{"formula": "wurtzite ZnO", "case": "Os incorporated on the Zn sublattice, charge +3, spin 1/2, about Cs symmetry, nucleus: Zn with 3 O at 1.89 to 1.97 Å, 3.11 Å from the atom with the most spin", "xc": "HSE06 hybrid DFT", "remark": "the isotropic part lacks core polarization", "principal ⁶⁷Zn hyperfine value (smallest in size) [MHz]": 12.3, "principal ⁶⁷Zn hyperfine value (middle in size) [MHz]": 12.7, "principal ⁶⁷Zn hyperfine value (largest in size) [MHz]": 14.2}